Calculated properties

## propane adsorbed on α-cristobalite SiO2(101) with 4.9 single silanols per nm², coverage 0.61 per nm², intact
RPBE-D3//r²SCAN+rVV10 results
remark: the same calculation in r2SCAN+rVV10 missed its lab check
adsorption energy (negative if bound): -0.30 eV

## atomic Cl adsorbed on Al-terminated θ-CuAl2(001)
rev-vdW-DF2 results
remark: this method missed its lab check
adsorption energy (negative if bound): -3.90 eV
formation energy (against HCl(g) and H2(g)): -1.62 eV

## PH3 adsorbed on TiN(111) with a full monolayer of NH at the next N lattice sites, coverage 1.08 per nm², intact
RPA@PBEsol//r²SCAN+rVV10 results
remark: not checked against measurements; an idealized termination
adsorption energy (negative if bound): -0.16 eV

## SiFI3 adsorbed on Si-terminated Mo3Si(110)
rev-vdW-DF2 results
remark: this method missed its lab check; some starts fell apart, so it may be short-lived
adsorption energy (negative if bound): -2.36 eV
formation energy (against HF(g), SiH4(g), HI(g) and H2(g)): -5.53 eV

## C2H2 adsorbed on Rh(111) precovered with 4.0 N per nm², 1.01 nm² cell
optB88-vdW//rev-vdW-DF2 results
remark: the same calculation in rev-vdW-DF2 missed its lab check on clean surfaces
adsorption energy (negative if bound): -2.45 eV
change in adsorption energy from the clean surface (positive if weaker): 0.26 eV

## AlN(0001) with NH2 on three of every four top Al atoms and NH3 on the fourth, with adsorbed H2O2, coverage 1.00 per nm², intact
RPBE-D3//r²SCAN+rVV10 results
remark: not checked against measurements; the slab has an unscreened polarization field
adsorption energy (negative if bound): -0.47 eV

## PCl3/Ge(100)-p(2×2), clean surface with buckled dimers, coverage 0.78 per nm², intact
r²SCAN+rVV10 results
remark: this method missed its lab check; at best metastable, as a reacted form is lower in r2SCAN+rVV10
adsorption energy (negative if bound): -0.95 eV

## NH2/hydroxylated anatase TiO2(001), terminal OH density 4.7 nm⁻², coverage 0.78 per nm², intact
r²SCAN+rVV10 results
remark: not checked against measurements; the real surface's reconstruction is left out
adsorption energy (negative if bound): -0.69 eV